{"compound": "ilmenite NiTiO3(0001) surface", "system": "thickness t = 9.0 Å", "method": "DFT-PBEsol", "remark": "not the ground state", "ionization potential [eV]": 6.95}
{"compound": "Zr2SnGeO8", "space_group": "I-42m", "method": "DFT-PBEsol", "electron effective mass m* [mₑ]": 0.43}